Simulation summary

Task: estimate the SG4 result for the Sc₄Y₅Mg(101) surface (space group P4/mmm) (10.2 Å thick) (remark: doubtful: it includes the strain energy of another functional's geometry).
Answer: surface energy per unit area 1.18 J/m^2